{"formula": "C14H14MnN10", "sg": "P2_1/c", "xc": "r2SCAN+rVV10", "elastic constant (C11) [GPa]": 31.0, "elastic constant (C12) [GPa]": 16.9, "elastic constant (C13) [GPa]": 20.6, "elastic constant (C22) [GPa]": 31.5, "elastic constant (C23) [GPa]": 24.9, "elastic constant (C33) [GPa]": 27.0}
{"formula": "Cu3PSe4", "sg": "Pmn21", "xc": "r2SCAN", "elastic constant (C44) [GPa]": 26.9, "elastic constant (C55) [GPa]": 27.1, "elastic constant (C66) [GPa]": 29.6}
{"formula": "FeAl2Se4", "sg": "I-4", "xc": "r2SCAN", "elastic constant (C16) [GPa]": -5.8}
{"formula": "Sc4CNS2", "sg": "P2/m", "xc": "r2SCAN", "elastic constant (C46) [GPa]": 10.1}